Computed values

Mg2CdO3 (Immm), (010) surface, 8.9 Å film by PBEsol => theoretical E<sub>gap</sub> 1.8 eV
S (P4/mmm) by PBEsol => mean density of states in a window of roughly ±0.4 eV centred on E<sub>F</sub> 0.493 states/eV per atom
FeB-type HfSi (Pnma), Nb substituting for Hf, 25% Nb by PBE => mean density of states in a window of roughly ±0.4 eV centred on E<sub>F</sub> 0.372 states/eV per atom
ordered Hf<sub>0.5</sub>Ti<sub>0.5</sub>Si (P2<sub>1</sub>/m) by PBEsol (remark: doubtful: it includes the strain energy of another functional's geometry) => formation enthalpy -0.8 eV per atom
ordered GaP<sub>0.75</sub>As<sub>0.25</sub> (P-4m2) by LDA => theoretical width of the largest electronic gap close to E<sub>F</sub> 1.239 eV, theoretical occupied-unoccupied gap 1.239 eV; vs experimental value: GaP0.75As0.25 (alloy, F-43m): band gap 2.12 eV (300 K, indirect, single-crystal epitaxial film, optical measurement)
Au (Fm-3m), (111) surface, 9.4 Å film by PBEsol => mean density of states in a window of roughly ±0.2 eV centred on E<sub>F</sub> 0.302 states/eV per atom
TaGe<sub>2</sub> (P3<sub>2</sub>12), neutral missing Ge atom, 27-atom supercell by PBEsol => mean density of states in a window of roughly ±0.4 eV centred on E<sub>F</sub> 0.326 states/eV per atom
Lu<sub>2</sub>MgS<sub>4</sub> (I4<sub>1</sub>/amd), Ag on the Mg site, 1 of 4 replaced by PBEsol => ΔE<sub>sub</sub> 3.5 eV
CsCrCl3 (C2/m), (100) surface, 12.4 Å film by PBEsol (remark: not the ground state) => EA 2.9 eV
alpha-MoB<sub>2</sub>(10-11) surface, thickness t = 4.1 Å by LDA (remark: doubtful: it includes the strain energy of another functional's geometry) => surface formation energy 2.0 J m⁻²
Hf3ZrO8 (Pmm2), neutral Hf vacancy (site 1 of 2), 24-atom cell by HSE06 => theoretical width of the largest electronic gap close to E<sub>F</sub> 3.044 eV, theoretical occupied-unoccupied gap 2.029 eV, M<sub>tot</sub> per cell 4 μ_B, largest on-site spin moment 0.788 μ_B
Cd3Hg3S3Te2Se (P31m) by PBEsol => crystallographic density D<sub>x</sub> 6.601 g/cm3, mean nearest-neighbor separation 2.592 angstrom, lattice parameter along the a axis 7.493 angstrom, length of lattice vector c 7.086 angstrom, mean interatomic distance between tellurium and its 4 nearest neighbouring atoms 2.776 angstrom, mean interatomic distance between selenium and its 4 nearest neighbouring atoms 2.627 angstrom
ordered Ge<sub>2.5</sub>Si<sub>0.5</sub>N<sub>4</sub> (Pm), Bi on the Ge site (site 2 of 5), 1 of 10 replaced by PBE (remark: doubtful) => theoretical width of the largest electronic gap close to E<sub>F</sub> 0.737 eV
La2LuScO6 (Pm) by RPBE (remark: doubtful) => hole effective mass (harmonic mean over directions) 2.469 mₑ
PtPdNi2Si2 (P3m1), (11-20) surface, 5.8 Å film by PBEsol => work function Φ 4.9 eV
ScSbTe<sub>3</sub>, Pb on the Sc site in a sheet, 1 of 4 replaced by PBEsol (remark: doubtful) => M<sub>tot</sub> per cell 0.313 μ_B, largest on-site spin moment 0.027 μ_B
InYBa<sub>2</sub>Te<sub>5</sub> (P2<sub>1</sub>), neutral Te on the In site, 36-atom supercell, referenced to the pure elements by MACE-MPA-0 (machine-learned potential) => E<sub>form</sub> 1.6 eV
ordered W<sub>0.25</sub>Mo<sub>0.75</sub>N (P-6m2), neutral N self-interstitial, 32-atom supercell, referenced to the pure elements by PET-OMAD-S (machine-learned potential) => E<sub>form</sub> 2.6 eV
ordered Mg<sub>0.5</sub>Hg<sub>0.5</sub>S (R3m), Al on the Hg site, +1.5% biaxial strain in the (0001) plane (cubic {111}), 1 in 7 substituted by LDA => ΔE<sub>sub</sub> -1.5 eV
Fe<sub>7</sub>Zn (R-3m), pair in the close arrangement by PET-OMat-S (machine-learned potential) => energy of the pair relative to the two isolated defects -0.185 eV
GeSi<sub>2</sub>O<sub>6</sub> (C2), neutral Li interstitial, 36-atom supercell, referenced to the pure elements by PBEsol => E<sub>form</sub> 0.0 eV
CuInO2 (R3m), (11-20) surface, 7.0 Å film by r2SCAN (remark: doubtful: it includes the strain energy of another functional's geometry) => surface formation energy 0.8 J m⁻²
Pd<sub>2</sub>Co<sub>3</sub>Fe (P3m1) by PET-OMat-S (machine-learned potential) => formation enthalpy 0.1 eV per atom
WGeSi (Ibam), (100) surface, 4.0 Å film by LDA (remark: doubtful: it includes the strain energy of another functional's geometry) => surface formation energy 2.0 J m⁻²
Ni<sub>7</sub>Co<sub>2</sub>Mn<sub>3</sub> (P2/m), neutral missing Ni atom (site 5 of 5), 24-atom supercell by r2SCAN => average displacement of first-nearest-neighbor atoms away from the defect site -0.007 angstrom, largest host-atom relaxation distance 0.101 angstrom
gahnite (Al<sub>2</sub>ZnO<sub>4</sub>), neutral Al on the Zn site, 28-atom supercell by LDA => average displacement of first-nearest-neighbor atoms away from the defect site -0.113 angstrom, largest host-atom relaxation distance 0.118 angstrom
CaZn2As2 (P-3m1), Mg substituting for Zn, 1 in 12 by PET-OMat-S+D3(BJ) (machine-learned potential) => ΔE<sub>sub</sub> -0.7 eV
ordered Hf<sub>0.25</sub>Ti<sub>1.75</sub>N (Amm2), C on the N site (site 1 of 3), 1 of 8 replaced by r2SCAN => ΔE<sub>sub</sub> 1.8 eV
SnHfMg<sub>14</sub> (Amm2), neutral missing Mg atom (site 7 of 7), 32-atom supercell by PBE => average displacement of first-nearest-neighbor atoms away from the defect site -0.018 angstrom, largest host-atom relaxation distance 0.104 angstrom
SnGe<sub>5</sub>(11-20) surface (P3m1), hydrogen-terminated film, 8.4 Å thick by rev-vdW-DF2 => EA 4.0 eV
NiP2, (001) film, about 14 Å thick, with As for the outermost P by PBEsol => mean nearest-neighbor separation 2.199 angstrom, thickness d from the bottommost to the topmost atom 12.13 angstrom, distance from a substituted site to the nearest host atom in the film 2.261 angstrom
HfZr2N3 (I4/mmm), neutral Zr vacancy, 30-atom cell by r2SCAN => mean density of states in a window of roughly ±0.4 eV centred on E<sub>F</sub> 0.235 states/eV per atom